First-principles data

Ca<sub>2</sub>Bi<sub>2</sub>O<sub>2</sub>Se<sub>3</sub> in C2/m, No. 12 | HSE06 hybrid DFT | electronic permittivity 9.16 | refractive index 3.03 | birefringence 1.133 | reflectance below the gap 0.253 | electronic polarisability 36.3 Å³ per formula unit
Cu<sub>3</sub>Mg<sub>2</sub>SbO<sub>6</sub> in R-3c, No. 167 | r2SCAN meta-GGA | electronic permittivity 4.87 | ionic permittivity 2.89 | refractive index 2.21 | birefringence 0.202 | reflectance below the gap 0.142 | electronic polarisability 19.1 Å³ per formula unit
K2MgCl4 in I4/mmm | HSE06 hybrid DFT | electronic permittivity 2.45 | refractive index 1.57 | birefringence 0.008 | reflectance below the gap 0.049 | electronic polarisability 14.5 Å³ per formula unit
BaLaCuTe<sub>3</sub> in Pnma, No. 62 | r²SCAN and r²SCAN+rVV10 | electronic permittivity 7.75 | ionic permittivity 6.73 | refractive index 2.78 | birefringence 0.174 | reflectance below the gap 0.222 | electronic polarisability 32.9 Å³ per formula unit
Fe2TeO6 in P42/mnm | r²SCAN+U and HSE06 | electronic permittivity 4.94 | ionic permittivity 11.8 | refractive index 2.22 | birefringence 0.140 | reflectance below the gap 0.144 | electronic polarisability 13.2 Å³ per formula unit
SrYCuS3 in P21/m | HSE06 hybrid DFT | electronic permittivity 5.30 | refractive index 2.30 | birefringence 0.171 | reflectance below the gap 0.156 | electronic polarisability 19.1 Å³ per formula unit
Sr<sub>2</sub>Hf<sub>3</sub>O<sub>8</sub> in C2/m, No. 12 | HSE06 hybrid DFT | electronic permittivity 3.36 | refractive index 1.83 | birefringence 0.148 | reflectance below the gap 0.087 | electronic polarisability 20.7 Å³ per formula unit
cubic CaSiO<sub>3</sub> perovskite | HSE06 hybrid DFT | electronic permittivity 3.44 | refractive index 1.86 | birefringence 0.000 | reflectance below the gap 0.090 | electronic polarisability 4.88 Å³ per formula unit [expt.: CaSiO3 (wollastonite, P-1): refractive index 1.632 (at 589 nm, single listed value), size of the birefringence 0.014 (single crystal, at 589 nm)]
SrIn2P2 in P63/mmc | r²SCAN and r²SCAN+rVV10 | electronic permittivity 9.97 | ionic permittivity 5.75 | refractive index 3.16 | birefringence 0.121 | reflectance below the gap 0.269 | electronic polarisability 23.3 Å³ per formula unit
GaTiF<sub>6</sub> in P-1, No. 2 | r²SCAN+U and HSE06 | electronic permittivity 2.23 | ionic permittivity 4.25 | refractive index 1.49 | birefringence 0.016 | reflectance below the gap 0.039 | electronic polarisability 6.97 Å³ per formula unit
CaVO3 in P-1 | HSE06 hybrid DFT | electronic permittivity 5.83 | refractive index 2.42 | birefringence 0.146 | reflectance below the gap 0.172 | electronic polarisability 7.94 Å³ per formula unit
cubic ZrO<sub>2</sub> in Fm-3m, No. 225 | HSE06 hybrid DFT | electronic permittivity 4.91 | refractive index 2.22 | birefringence 0.000 | reflectance below the gap 0.143 | electronic polarisability 4.45 Å³ per formula unit [expt.: electronic permittivity 4.8 (cubic), refractive index 2.18 (cubic, single crystal, at 589 nm, synthetic gem cubic zirconia); ZrO2 (phase not stated): size of the birefringence 0.07]
Ni<sub>3</sub>Fe<sub>4</sub>(PO<sub>4</sub>)<sub>6</sub> in P-1, No. 2 | HSE06 hybrid DFT | electronic permittivity 3.51 | refractive index 1.87 | birefringence 0.064 | reflectance below the gap 0.092 | electronic polarisability 43.9 Å³ per formula unit
C2H7CeO8S in P-1 | HSE06 hybrid DFT | electronic permittivity 2.63 | refractive index 1.62 | birefringence 0.073 | reflectance below the gap 0.056 | electronic polarisability 15.2 Å³ per formula unit
InV<sub>3</sub>O<sub>8</sub> in P1, No. 1 | r²SCAN+U and HSE06 | electronic permittivity 4.96 | ionic permittivity 10.3 | refractive index 2.23 | birefringence 0.186 | reflectance below the gap 0.145 | electronic polarisability 20.2 Å³ per formula unit
Na<sub>3</sub>In<sub>2</sub>(PO<sub>4</sub>)<sub>3</sub> in C2/c, No. 15 | r2SCAN meta-GGA | electronic permittivity 2.75 | ionic permittivity 6.99 | refractive index 1.66 | birefringence 0.023 | reflectance below the gap 0.061 | electronic polarisability 21.1 Å³ per formula unit